{"compound": "gas-phase reaction NbCl5(OMe2) → NbCl5 + Me2O", "method": "a collision-limit estimate on ωB97M(2)//PBE0-D3(BJ)", "remark": "not checked against measurements", "log10 of an upper bound on the high-pressure rate constant in s⁻¹ at 200 °C": 9.1, "log10 of an upper bound on the high-pressure rate constant in s⁻¹ at 300 °C": 10.6, "log10 of an upper bound on the high-pressure rate constant in s⁻¹ at 400 °C": 11.6}
{"compound": "O₂ adsorbed on the MeCp-precovered Ir(111) surface (1.2 MeCp/nm²)", "system": "1.61 nm² cell", "method": "RPBE//rev-vdW-DF2", "remark": "the same calculation in rev-vdW-DF2 missed its lab check on clean surfaces", "E_ad (negative = bound) [eV]": -0.93}
{"compound": "CH₃NC(CH₃)NCH₂O(ads) → CH₃NC(CH₃)NCHO(ads) + H(ads) on the Cu(111) surface", "method": "r2SCAN+rVV10//rev-vdW-DF2", "remark": "the same calculation in rev-vdW-DF2 missed its lab check", "activation barrier relative to the adsorbed reactant [eV]": 0.88}
{"compound": "gas-phase DEA reaction SiFBr₂I + e⁻ → SiFBrI + Br⁻", "method": "CCSD(T)//ωB97X-D3(BJ)", "remark": "not checked against measurements", "thermodynamic threshold energy at 0 K [eV]": 0.59}
{"compound": "CH₃C(O)CHC(CH₂)O adsorbate on the Al/Ir-terminated IrAl(110) facet", "method": "RPBE//rev-vdW-DF2", "remark": "the same calculation in rev-vdW-DF2 missed its lab check", "ΔE_f (vs. CH₄(g), H₂O(g), H₂(g)) [eV]": 6.44}
{"compound": "amorphous oxide with a metal composition of In:Ga:Zn = 5:1:3", "system": "Zn atom (bonded to 4 O at 1.94 to 2.07 Å), defect-free, quenched sample 4", "method": "HSE06 on r2SCAN geometries", "remark": "such values missed their lab check; a learned potential made the glass", "⁶⁷Zn quadrupolar coupling constant C_Q [MHz]": 19.5}
{"compound": "hexagonal 2H-WS₂ (P63/mmc) with W sites 4.17% occupied by V (7.7×10²⁰ dopants/cm³)", "system": "bulk layered crystal, periodic array of neutral dopants, at the undoped r2SCAN+rVV10 lattice, no spin-orbit coupling", "method": "r2SCAN on r2SCAN+rVV10 geometries", "remark": "not checked against measurements", "Fermi-surface band velocity as a fraction of the undoped band's, corrected for folding by the dopant superlattice": 0.96, "fraction of spectral weight remaining in the unfolded band at the Fermi surface (FS) [%]": 88, "site-projected band weight on V (Fermi surface) [%]": 12, "replaced-atom character of the undoped band at the Fermi surface [%]": 2.8}
{"compound": "amorphous In-Ga-Zn oxide (In:Ga:Zn = 1:3:6)", "system": "Zn atom (bonded to 5 O; 3.32 Å from the defect) at interstitial H (charge -1; as H on metal; nearest metals Zn at 1.7 Å, Zn at 1.7 Å, Ga at 2.6 Å, Zn at 2.7 Å and Ga at 3.0 Å)", "method": "LAK on r2SCAN geometries", "remark": "such values missed their lab check; a learned potential made the glass; usually not the lowest form at this charge", "⁶⁷Zn quadrupolar coupling constant C_Q [MHz]": -22.9}
{"compound": "diamond cubic elemental silicon", "system": "Feᵢ-Ge_Si pair, charge +1, spin 3/2, about Cs symmetry, nucleus: Si with 4 Si at 2.36 to 2.43 Å and 1 Fe at 2.68 Å, 2.68 Å from the atom with the most spin", "method": "r2SCAN on HSE06 geometries", "Voronoi spin population of the atom [electrons]": 0.021}
{"compound": "LaAlSi2", "space_group": "P-3m1", "system": "r2SCAN structure", "method": "LAK", "ρλ along the a axis at constant λ [×10⁻¹⁶ Ω m²]": 17.7, "ρλ along the c axis at constant λ [×10⁻¹⁶ Ω m²]": 134, "resistivity scaling figure of merit ρλ (constant-λ approximation, from orientation-averaged σ) [×10⁻¹⁶ Ω m²]": 24.9}
{"compound": "a free-standing (10-10) film of 6 cation layers cut from wurtzite (P63mc) AlN", "system": "2×1 cell, with 3 H2O taken up on each face per 31 Å² cell", "method": "LDA on r2SCAN+rVV10 geometries", "remark": "the same calculation in r2SCAN+rVV10 missed its lab check", "surface formation energy (mean of both faces, relative to the crystal and free H2O at 0 K) [J/m2]": -1.92, "[E(slab + n H₂O) − E(bare slab) − n E(H₂O)]/n [eV]": -2.809}
{"compound": "the gas-phase dissociative ionization e⁻ + TaEtCl2 → TaEtCl⁺ (rearranged) + Cl + 2 e⁻", "method": "ωB97M-V//ωB97X-D3(BJ)", "remark": "not checked against measurements; a ground state's spin is unsure", "thermodynamic threshold energy at 0 K [eV]": 11.69}